First-principles data

Compound & Symmetry & Theory & Result \\
\hline
Rb2SiP2 & Ibam & r²SCAN+rVV10 & volume per atom 29 Å³ per atom \\
cubic perovskite CsMgCl$_{3}$ & - & r²SCAN & absorption length at 30.4 nm (TDDFT) 179.1 nm; absorption length at 58.4 nm (TDDFT) 9.1 nm; TDDFT reflectance at 30.4 nm 0.39 %; TDDFT reflectance at 58.4 nm 14.1 %; optical penetration depth at 30.4 nm divided by that at 58.4 nm 19.6 \\
SrScO(BO$_{3}$) & Pnma & r²SCAN & volume per atom 13 Å³ per atom \\
Ba$_{2}$LaSbO$_{6}$ & R$\bar{3}$ & PBEsol & net spin moment 0.0 μB/atom \\
CsLi$_{2}$Re$_{3}$O$_{12}$ & R$\bar{3}$c & HSE06, on the structure from r²SCAN & optical dielectric constant ε$_{∞}$ calculated with HSE06 2.44 \\
HgTl$_{3}$Bi & R3m & PBEsol, Reuss's bound at 300 K & Reuss-averaged bulk modulus at room temperature (PBEsol) 32 GPa \\
SnTa$_{2}$O$_{6}$ & C2/c & r²SCAN & theoretical minimum direct energy gap 2.46 eV \\
Li$_{2}$PtF & R$\bar{3}$m & phonons alone in PBEsol, at 300 K & electron mean free path λ (300 K) 22.8 nm \\